First-principles data

Ag3PS4 in Pmn21, +1.5% biaxial strain in the (001) plane, other dimensions held; DFT (LDA); energy relative to the unstrained cell: 4.492 meV/atom; mean in-plane stress, positive in tension: 2.309 GPa